Calculated properties

Crystal  Symmetry  Case  Functional  Result  observed
Mg3Sn2B4  P-3m1  -  r²SCAN+rVV10  volume 14.4 Å³/atom  -
CuScW$_2$O$_8$(0 1 0) surface  C2/c  -  r2SCAN  surface energy 0.61 J/m2  -
cubic BaSnO3  Pm-3m  start: r²SCAN  GW (G0W0@r²SCAN)  calculated band gap 2.97 eV  band gap 3.1 eV (perovskite)
rock-salt ScN  Fm-3m  neutral N vacancy, N-rich  r2SCAN  formation energy 3.27 eV  -
Na2HgTe  Fm-3m  -  r²SCAN+rVV10  volume 26.7 Å³/atom  -
ThFeP  P6$_3$/mmc  -  r2SCAN  net magnetic moment 0.00 μB/atom  -
BaIn$_2$Te$_2$  Pmm2  -  r²SCAN+rVV10  volume 39.3 Å³/atom  -
Zr$_6$Te$_5$  Amm2  -  r²SCAN+rVV10  volume 24.6 Å³/atom  -